DFT results

Q: What does transition-state theory on r2SCAN-D4//PBE0-D3(BJ) with Lindemann falloff give for the gas-phase reaction Al(C2H5)Br2 → AlHBr2 + C2H4 (remark: the same calculation in ωB97M-V missed its lab check on main-group rates; the saddle lies below the separated products)?
A: The log10 of the rate constant in s⁻¹ (300 °C, in 100 Pa of N2) is -0.2.

Task: estimate the rev-vdW-DF2 + harmonic transition-state theory result for inward diffusion of O at the Al/Sc-terminated Al3Sc(111) surface (the most weakly bound atom of an adsorbed layer of 10.3 O atoms/nm² (9 per cell), with the others left on the surface, from its most stable site up to 2.15 Å deep to that 2.15 to 4.3 Å deep) (remark: not checked against measurements; the layer reconstructs the surface, and other reconstructions may be lower).
Answer: log10 of the rate constant in s⁻¹ (200 °C) -6.4, log10 of the rate constant in s⁻¹ (300 °C) -3.0 and log10 of the rate constant in s⁻¹ (400 °C) -0.5

Q: What does rev-vdW-DF2 + harmonic transition-state theory give for near-surface O diffusion into the Si-terminated CoSi₂(111) slab (2.0 × 10¹⁴ O atoms/cm², migration from the most favorable site no deeper than 2.58 Å to the most favorable one 2.58–5.16 Å deep) (remark: not checked against measurements; the thin clean slab is slightly more stable with its upper planes slid)?
A: The log10 of the rate constant in s⁻¹ (200 °C) is 5.3, the log10 of the rate constant in s⁻¹ (300 °C) is 6.6 and the log10 of the rate constant in s⁻¹ (400 °C) is 7.6.

Q: What does transition-state theory on ωB97M-V//PBE0-D3(BJ) with Lindemann falloff give for the gas-phase reaction SiCl3OCH(CH2N(CH3)2)(CH3) → CH3N(CH3)CH2C(CH3)O + SiHCl3 (remark: this method missed its lab check on main-group rates)?
A: The log10 of the rate constant in s⁻¹ (300 °C, in 100 Pa of N2) is -10.4.